Crystal & Symmetry & Case & Method & Remark & Result \\
\hline
InSe & - & 2D slab & GGA-PBE & - & E$_{vac}$ − E$_{VBM}$ 5.94 eV \\
Mg3ZnTe4 & P-43m & - & GGA-PBE & - & average high-frequency dielectric constant 6.225; static refractive index n(0) averaged over directions 2.495; extraordinary minus ordinary refractive index 0.000 \\
Nb$_{4}$CN$_{3}$ & Pm$\bar{3}$m & - & rVV10 & - & density of states within about 0.4 eV of the Fermi energy 0.520 states/eV per atom \\
CaMgNi4 & F-43m & Cd substituting for Mg, 1 in 4 & GGA-PBEsol & - & substitution energy 0.27 eV \\
Pb5S4Se & C2/m & neutral S vacancy (site 2 of 2), 30-atom cell & GGA-PBEsol & - & average outward breathing displacement of the defect's nearest neighbours -0.069 Å; maximum host-atom displacement 0.090 Å \\
GaAlAsSb & P3m1 & (11$\bar{2}$0)-oriented surface, 6.3 Å film & LDA & - & electron affinity 4.76 eV \\
NbWAlC & P6$_{3}$mc & neutral Al-on-W antisite, 32-atom cell, from the pure elements & GGA-PBEsol & - & formation energy E$_{f}$ 0.81 eV \\
InSb$_{2}$Ga$_{6}$Al$_{3}$P$_{12}$ & C2 & - & PET-OMAD-S (machine-learned potential) & - & average volume per atom 21.5 Å3/atom \\
CrTiS$_{4}$ & Cmmm & neutral missing Ti atom, 24-atom cell, from the pure elements & revPBE & doubtful: it includes the strain energy of another functional's geometry & formation energy E$_{f}$ 6.14 eV \\
NaBiSSe & R3m & (11$\bar{2}$0)-oriented surface, 8.3 Å film & HSE06@PBE & - & calculated energy gap 2.36 eV \\
MgCdTe$_{2}$ & P$\bar{4}$m2 & Li on the Mg site, 1 in 8 & GGA-PBEsol & - & cell length a 4.566 Å; c-axis lattice parameter 6.431 Å; mean distance between the dopant and its 4 nearest neighbours 2.707 Å; atomic volume change ΔΩ/Ω$_{0}$ -0.889 % \\
InAl$_{2}$Sb$_{3}$ & P3m1 & (11$\bar{2}$0)-oriented surface, 9.0 Å film & r²SCAN & - & electron affinity 3.95 eV \\
Hf$_{3}$ZrSn$_{4}$Te$_{16}$ & - & 2D slab & r²SCAN & - & density of states within about 0.4 eV of the Fermi energy 0.310 states/eV per atom \\
MoSeTe & - & neutral Se-on-Mo antisite in a sheet, 36-atom cell & GGA-PBE & doubtful & total spin moment per cell 0.500 Bohr magnetons; largest atomic spin magnetic moment 0.033 Bohr magnetons \\
Ga2AlN3 & Cm & neutral Al-on-Ga antisite (site 3 of 4), 24-atom cell, from the pure elements & GGA-PBEsol & - & formation energy E$_{f}$ -1.79 eV \\
NiCu2Li & P4/mmm & Ga substituting for Li, 1 in 8 & PET-OMat-S (machine-learned potential) & - & substitution energy -0.81 eV \\